Simulation summary

Calculations on Au2CuIn (space group Fm-3m) with PET-OMAD-S (machine-learned potential) yield an energy relative to the Pmmn phase of 31.50 meV/atom.

Calculations on MoNi3 (space group Pmmm) with RPA@r2SCAN yield an energy relative to the Pmmn phase of 80.01 meV/atom.

Calculations on LiOTl (space group C2/m) with r2SCAN meta-GGA (remark: doubtful: it includes the strain energy of another functional's geometry) yield an energy relative to the Pmmn phase of 63.55 meV/atom.

Calculations on CuPt (space group C2/m) with RPA@r2SCAN yield an energy relative to the Pmmn phase of -20.38 meV/atom.

With EAM (force field), we obtain for MoCu3 (space group Pm-3n) (remark: doubtful) an energy relative to the Pmmn phase of 124.7 meV/atom.